[PBE] Fe2Co, thin (010)-oriented layer, parent-cubic {110} orientation, thickness of about 8 Å, with replacement of the outermost iron by aluminum: density of states within about 0.2 eV of the Fermi level = 0.705 states/eV per atom, spin polarisation near the Fermi level = -34.30 %, largest spin moment on one atom = 2.455 μB
[PBE] NbSSe [R3m], 2D sheet, 3 ML (remark: doubtful): work function = 5.87 eV
[PBE] Ta2Nb3N5 [C2]: volume = 10.9 Å³ per atom
[HSE06@PBE] θ-Al2O3 [C2/m]: calculated widest gap near the Fermi level = 6.492 eV, calculated gap between filled and empty levels = 6.492 eV [measured: band gap = 7.4 eV (θ)]
[LDA] Ga2AlAs2Sb (100) surface [Pmn21], thickness t = 8.2 Å: electron affinity = 4.17 eV
[PBE] Sn4GeC3 [P-43m]: volume = 19.3 Å³ per atom
[revPBE] Cd4SeS3 [P-43m]: volume = 27.5 Å³ per atom
[PBE] PtNiGe (100) surface [I-4m2], thickness t = 3.9 Å: density of states within about 0.2 eV of the Fermi level = 0.636 states/eV per atom
[LDA] Ba4Hf2Zr2S11O [I4/mmm] (remark: doubtful: it includes the strain energy of another functional's geometry): energy of formation = -2.20 eV per atom
[PBEsol] MnPdGe [P-62m], (10-10) surface, 16.3 Å film: work function = 4.54 eV
[BLYP] ZnGeAsP [I212121]: volume = 23.8 Å³ per atom
[WC] RhAl3 (111) surface [Pm-3m], thickness t = 6.7 Å (remark: doubtful: it includes the strain energy of another functional's geometry): surface energy = 0.89 J/m²
[PBEsol] ZrTi5 [P-6m2], substitutional vanadium impurity at the Zr site, 1 out of 4: lattice constant a = 2.922 Å, lattice constant c = 14.03 Å, mean distance from the doped site to its 12 nearest neighbours = 2.936 Å, change in volume per atom = -2.154 %
[r2SCAN] Mn3MgC [Pm-3m] (remark: doubtful): longitudinal speed of sound in a polycrystal = 6.322 km/s, transverse speed of sound in a polycrystal = 4.113 km/s, elastic Debye temperature = 565.7 K
[PBE+D3(BJ)] SnGeO4 (100) surface [Pmn21], thickness t = 9.3 Å: calculated smallest direct gap = 0.382 eV
[PBEsol] NbNO [C2/m]: mean distance from Nb to its 6 nearest neighbours = 2.054 Å
[LDA] Zn4S3Se [P3m1], Cl_S (site 1 of 3), 1 out of 12: lattice constant a = 3.826 Å, lattice constant c = 12.47 Å, mean distance from the doped site to its 4 nearest neighbours = 2.517 Å, change in volume per atom = 1.738 %
[r2SCAN] WMo (010) surface [Cmmm], thickness t = 9.0 Å: surface energy = 3.28 J/m²
[PBE] GeCrTe3, 2D sheet: lattice constant a = 6.900 Å, height between the outermost atoms = 3.437 Å
[r²SCAN+D3(BJ)-ATM] ScGa2AlO6 [Cm]: calculated band gap = 4.05 eV
[PBEsol] Re3Ir [I4/mmm]: volume = 14.4 Å³ per atom
[PBEsol] GdZnSi (11-20) surface [P-6m2], thickness t = 8.2 Å: calculated band gap = 0.00 eV
[optB88-vdW] Hf2Zr2Se5Te3 [Pm], 2D sheet, 2 ML (remark: doubtful): work function = 5.07 eV
[HSEsol] In2Sb6Se6TeS5, 2D sheet: calculated band gap = 1.32 eV